Calculations on a neutral Ga-site vacancy in GaAlNAs (P2221, no. 17) (32-atom cell, from the pure elements) with r2SCAN yield a defect formation enthalpy ΔHf of 1.20 eV.